Computed values

Si: silicon with 1 O and 2 H added, and 1 Si removed, structure 70c3cf by DFT (r2SCAN) -> ΔE vs. initial structure -1.12 eV
HfO2: the (−111) surface of monoclinic HfO2 with 1 Cl, 1 O and 3 H added, structure 36a456 by PBEsol -> ΔE vs. initial structure -5.11 eV
SiC: 4H-SiC with 1 C and 1 N added, and 2 Si removed, structure 6a15bf by PBEsol -> ΔE vs. initial structure -0.49 eV
GaN: GaN with 2 N and 2 H added, in charge state +2, structure f59e62 by PBEsol -> ΔE vs. initial structure -0.28 eV
MgO: MgO with 2 B and 1 H added, and 3 Mg removed, in charge state −2, structure 88d108 by PBEsol -> ΔE vs. initial structure 0.10 eV